Computed values

a free-standing (100) film of 8 cation layers cut from tetragonal (P42/nmc) HfO2, indexed on a 3.6 × 3.6 × 5.2 Å cell, with 1 H2O taken up on each face per 37 Å² cell by r²SCAN+rVV10 (remark: not checked against measurements; it may have no barrier to the lower form; sensitive to the arrangement of H; only metastable) => mean bond length of oxygen with 3 cation neighbours on the face of higher vacuum level E_vac 2.08 angstrom, average Bader charge of 3-fold cation-coordinated oxygen at the higher-vacuum-level surface -1.31 e, average bond length of OH bonded to 1 cation on the surface with the higher vacuum level 1.95 angstrom, average Bader charge q(OH) at sites with 1 nearest-neighbour cation on the face of higher vacuum level -0.63 e
slab model of the orthorhombic Pca21 Hf0.5Zr0.5O2 (011) surface (free-standing, 8 cation layers), polar axis c, Hf and Zr in alternate planes, at -3% biaxial strain, with 1 × (OH⁻ added on the positive face and H⁺ added on the negative face) per 35 Å² cell by r²SCAN+rVV10 (remark: not checked against measurements) => average M–O_3c bond length on the negative polar face 2.13 angstrom, average Bader charge of O bonded to 3 cations at the negative polar face -1.32 e, average bond length of OH coordinated to 2 cations on the negatively polarized surface 2.24 angstrom, average net Bader charge of 2-fold cation-coordinated OH at the negative polar surface -0.72 e
slab model of the orthorhombic Pca21 ZrO2 (111) surface (free-standing, 5 cation layers), polar along c, each face carrying 6 H2O per 46 Å² surface cell by r²SCAN+rVV10 (remark: not checked against measurements) => average bond length of 3-fold coordinated O at the positive polar surface 2.12 angstrom, average Bader charge on O atoms bonded to 3 cations at the positively polarized surface -1.32 e, average bond length of 4-fold coordinated O at the positive polar surface 2.20 angstrom, average Bader charge on O atoms bonded to 4 cations at the positively polarized surface -1.35 e, mean bond length ⟨d⟩ between OH and its 1 cation neighbour on the face with positive bound charge 2.18 angstrom, avg. Bader partial charge of OH (bound to 1 cation, positive polar surface) -0.70 e